DFT results

[PBEsol] GdVO4 (I41/amd), +1.5% uniaxial strain along [110]: maximum spin magnetic moment on a single atom = 6.784 μB, total energy per atom referenced to zero strain = 0.452 meV atom⁻¹, longitudinal stress in uniaxial tension (+) or compression (−) = 0.763 GPa